harmonic transition-state theory on RPBE//rev-vdW-DF2 gives the reaction Ir(CH2CHCHCH2)(Cp)* → Ir(CH2CHCHCH2)* + (Cp)* on Ir(211) precovered with 7.7 CO per nm² (periodic surface cell of 1.82 square nanometres) (remark: the barrier may be too high, as the path starts above the reactants' lowest state; DFT didn't follow the whole path; may be too fast, as any rise to the separated fragments isn't counted; the reactant is unbound in this method, so this means little) a log10 of the forward rate constant in s⁻¹ at 200 °C of -18.2, a log10 of the forward rate constant in s⁻¹ at 300 °C of -12.8 and a log10 of the forward rate constant in s⁻¹ at 400 °C of -9.1. harmonic transition-state theory on RPBE//rev-vdW-DF2 predicts that Ru(acac)2(CO)2* → Ru(acac)(CO)2* + acac* on Ru(10-15) with 5.9 Al nm⁻² preadsorbed (1.69 nm² cell, acac: acetylacetonate) (remark: the barrier may be too high, as the path starts above the reactants' lowest state; an earlier saddle may be higher; may be too fast, as any rise to the separated fragments isn't counted) has a log10 of the forward rate constant in s⁻¹ at 200 °C of 5.9, a log10 of the forward rate constant in s⁻¹ at 300 °C of 7.0, a log10 of the forward rate constant in s⁻¹ at 400 °C of 7.8 and a log10 of the probability of reaction per surface impingement from the gas at 300 °C of -0.3. harmonic transition-state theory on r2SCAN+rVV10//rev-vdW-DF2 predicts that the dissociation of adsorbed CH2CH(CH2)O into adsorbed CH2CHCH2 and O on Rh(100) (remark: the same calculation in rev-vdW-DF2 missed its lab check on barriers) has a log10 of the forward rate constant in s⁻¹ at 200 °C of 6.5, a log10 of the forward rate constant in s⁻¹ at 300 °C of 7.8, a log10 of the forward rate constant in s⁻¹ at 400 °C of 8.7 and a log10 of the reverse rate constant in s⁻¹ at 300 °C, per site at unit coverages of -0.7.